Computed values

Calculations on one CO2 molecule in regular-density glassy SiO2 (structure created by bond switching) with rev-vdW-DF2 on r2SCAN+rVV10 geometries (remark: not checked against measurements; the glass is a bond-switching model) yield a median lowest-site insertion energy E_ins (5 cells, free-gas reference, negative = bound) of -0.41 eV.